Computed values

Compound	Space group	Method	Volume [Å³ per atom]
trigonal C₄Ge₂Si₅Sn	P3m1	GGA-PBE	15